Fe5NiPt4 [P4/mmm] | BEEF-vdW | net magnetization: 1.62 μ_B/atom